First-principles data

Q: What does PBE+D3(BJ) give for an atomically thin sheet of monoclinic MoReS$_{4}$ (space group Pm, No. 6) (1L)?
A: The cleavage energy E$_{cl}$ is 0.6 J m-2.